First-principles data

HISS run on Hf4GeC2P [P-6m2], B_C center, 1 in 8 finished: density of states within about 0.4 eV of the Fermi energy = 0.234 states/eV per atom
r²SCAN run on In2AlTe4 [I-42m], V_Te⁰ center, 28-atom cell finished: avg. 1NN radial relaxation around the defect (+ outward, − inward) = -0.668 angstrom, largest displacement magnitude among host-lattice atoms = 0.797 angstrom
HSE12 run on LaPb [I41/amd], (001) surface, 11.0 Å film finished: density of states within about 0.2 eV of the Fermi energy = 0.527 states/eV per atom
PBEsol run on Cd4SeSTe2 [Pm] finished: theoretical density = 5.610 g/cc, average nearest-neighbor distance = 2.650 angstrom, lattice parameter along the a axis = 7.617 angstrom, b-axis lattice constant = 4.409 angstrom, c-axis length = 14.61 angstrom, β (conventional cell) = 100.1 degrees
LDA run on GaAlSb2 [R3m] finished: calculated widest gap in the density of states around E_F = 0.296 eV, calculated electronic gap between occupied and empty levels = 0.296 eV
HSE06@PBE run on Mg2SnGeN4 [Pc] finished: calculated widest gap in the density of states around E_F = 3.006 eV, calculated electronic gap between occupied and empty levels = 3.006 eV
HSE06 run on K2CdSnS4 [I-4], (100)-oriented surface, 7.2 Å film finished: calculated energy band gap = 2.90 eV [measured: bulk K2CdSnS4 (monoclinic): band gap 2.2 eV]
BEEF-vdW run on MnFeGe [Pmmn], Os_Fe center, 1 in 8 (remark: doubtful: it includes the strain energy of another functional's geometry) finished: substitution energy = 0.94 eV
HSE06 run on Ti2Pd2InSb [Fdd2], Sn_In center, 1 in 4 (remark: doubtful: it includes the strain energy of another functional's geometry) finished: substitution energy = -0.14 eV
HISS run on chromium disulfide (CrS2) [R3m], isolated sheet, 3 layers finished: electron effective mass m* = 0.50 mₑ
LDA run on Mg2TaPt3 [P4/mmm], Cd_Mg center, 1 in 8 finished: density of states within about 0.4 eV of the Fermi energy = 0.407 states/eV per atom
AM05 run on Sr2IrCoSi2 [P-4m2], Fe substituting for Ir, 1 in 4 finished: density of states within about 0.4 eV of the Fermi energy = 0.595 states/eV per atom
MACE-MPA-0 (machine-learned potential) run on InGa3N4 [Pmm2], V_N⁰ center (next to 2 Ga and 2 In), 32-atom cell, from the pure elements finished: defect formation energy = 1.86 eV
HSE06 run on In3Ga2Al3P8 [Pm] finished: calculated widest gap in the density of states around E_F = 2.010 eV, calculated electronic gap between occupied and empty levels = 2.010 eV
rMS-RPBEl run on ScZrN2 [P4/mmm], Mo substituting for Sc, 1 in 8 (remark: doubtful: it includes the strain energy of another functional's geometry) finished: substitution energy = 3.59 eV
r²SCAN run on ScHf3Ir12 [P4/mmm], V_Ir⁰ center (site 1 of 5), 32-atom cell finished: avg. 1NN radial relaxation around the defect (+ outward, − inward) = -0.012 angstrom, largest displacement magnitude among host-lattice atoms = 0.034 angstrom
r2SCAN+D3(BJ) run on Nb15Ru [Pm-3m], V_Nb⁰ center (site 2 of 4), 32-atom cell, Nb-rich finished: defect formation energy = 2.42 eV
HSE12s run on simple cubic polonium, (110)-oriented surface, 11.7 Å film (remark: doubtful) finished: density of states within about 0.2 eV of the Fermi energy = 0.473 states/eV per atom
r2SCAN+rVV10 run on HfGe3O8 [P2/m], V_O⁰ center (site 4 of 4), 48-atom cell, from the pure elements (remark: doubtful: it includes the strain energy of another functional's geometry) finished: defect formation energy = 5.96 eV
r²SCAN run on TiPd2SiGe [I4mm] finished: density of states within about 0.4 eV of the Fermi energy = 0.651 states/eV per atom
PBEsol run on La5IrGa2 [Pbam] finished: Θ_D (elastic) = 169.7 K
r²SCAN run on Ca4MgAg3 [P4/mmm] finished: density of states within about 0.4 eV of the Fermi energy = 0.703 states/eV per atom
r²SCAN run on hcp metallic silver, (10-11)-oriented surface, 6.6 Å film finished: WF = 4.36 eV [measured: Ag (phase not stated): work function 4.26 eV (relatively uncertain value, photoemission)]
SevenNet-0 (machine-learned potential) run on Ru2PtNi [R3m] finished: mean atomic volume = 13.5 A^3/atom